Simulation summary

bare Ni(111) surface, S atom (in C2H5S; bonded to C, and to 3 Ni of the surface) of reacted EtSH (split into C2H5S (on Ni) and H (on Ni)), at a coverage of 1.20/nm² by RPBE ΔSCF on r2SCAN+rVV10 geometries (remark: its lab check passed, but had no case like this; other products may be lower) → S 2p3/2 core-level binding energy relative to EF (calibrated against one experimental peak) 162.36 eV
Si4O5N2 on Si(001), added S atom (bonded to 2 Si at 2.10 to 2.12 Å with an angle of 95°; 4.0 Å into the amorphous Si4O5N2 from the interface) at an N dangling bond (backed by two Si) with S in place of the N (charge 0; 4.0 Å into the amorphous Si4O5N2 from the interface) in a stack by r2SCAN ΔSCF on HSE06 geometries (remark: atoms' shifts narrowly missed their lab check; one small model of the interface) → S 2p3/2 peak position in binding energy (zero at the Si VBM, one-point experimental calibration) 162.13 eV